Crystal	Space group	Theory	Remark	Highest polar longitudinal frequency [cm-1]
Cl2Hg3O2	#14	r²SCAN	-	565
Ag3Se3Y	#148	r²SCAN	-	204
Ba2N3W	#2	r²SCAN	-	882
VOF (vanadium(III) oxyfluoride)	#4	r2SCAN+U and HSE06	-	783
Cu2InLaO4	#164	r²SCAN	-	703
Ag2BaSeSiTe3	#8	r2SCAN and r2SCAN+rVV10	-	411
Sc2TiO5	Pnma	r²SCAN	-	888
C8H6CdCl2N4	#63	r2SCAN and r2SCAN+rVV10	has imaginary modes	3231
O8P2PbSn	#14	r²SCAN	-	1198
CuMgO2	P21/m	r2SCAN and HSE06	-	717
TlVO2(SO4)·3H2O	#4	r²SCAN	-	3682
Li3Nb4O12	#1	r2SCAN and HSE06	-	918
AsCaMgPSr	#36	r2SCAN and r2SCAN+rVV10	-	376
Bi2La4S9	#62	r2SCAN and r2SCAN+rVV10	-	327
AlO3Ti	#1	r2SCAN+U and HSE06	-	819
BiInO3 (bismuth indate)	#33	r²SCAN	-	595
La2NiO6Pt	#12	r2SCAN+U and HSE06	-	688
B-type aluminum metaphosphate	-	r²SCAN	-	1366
Cs3IO5	#63	r²SCAN	-	764
As4Ba3P2Sr3	#189	r2SCAN and r2SCAN+rVV10	-	224
MoO9Sr3Ti2	#12	r2SCAN+U and PBEsol+U	-	817
HfSnTe4	Cmc21	r2SCAN and r2SCAN+rVV10	-	207
Na2Ti4O9 (sodium tetratitanate)	#12	r²SCAN	has imaginary modes	976
CaNi2O4	#15	r2SCAN+U and HSE06	-	709
Mg2B2O5	P-1	r²SCAN	-	1571
Mn2AlCr3S8	R-3m	r2SCAN and HSE06	-	409
CuNaO	#139	r²SCAN	-	645
BaGe2F6	C2/c	r²SCAN	-	580
Rb2Al2Sb2O7	P-3m1	r²SCAN	-	1028
Ba4Co3NbO12	#1	r2SCAN+U and PBEsol+U	-	790
Nb2O5 (niobium pentoxide)	#19	r²SCAN	-	968
Cs3F7Si	#127	r²SCAN	-	765